{"compound": "trigonal Zn2KCsAs2", "space_group": "P-3m1, trigonal", "system": "neutral copper at an interstitial site, relative to the pure elements, supercell of 24 atoms", "method": "DFT-LDA", "remark": "doubtful: it includes the strain energy of another functional's geometry", "formation enthalpy [eV]": 1.38}
{"compound": "triclinic ordered Zr0.75Ti0.25N", "space_group": "P-1, triclinic", "system": "neutral zirconium-on-titanium antisite defect, relative to the pure elements, supercell of 32 atoms", "method": "PET-MAD-S 1.6 (machine-learned potential)", "formation enthalpy [eV]": -0.18}